First-principles data

PBEsol on HSE06 geometries predicts that the W<sub>Hf</sub>–La<sub>Hf</sub> pair in ordered Hf<sub>0.5</sub>Zr<sub>0.5</sub>O<sub>2</sub> (space group No. 7) (polar orthorhombic phase, Hf and Zr in alternate (001) planes, charge -2, spin 3/2, about C1 symmetry, nucleus: Zr with 7 O at 2.05 to 2.31 Å, 3.46 Å from the atom with the most spin) (remark: hardly checked against measurements for such a metal; the isotropic part is numerically unsure by about 3 MHz; the isotropic part lacks core polarization) has an isotropic component of the ⁹¹Zr hyperfine tensor of -6.73 MHz.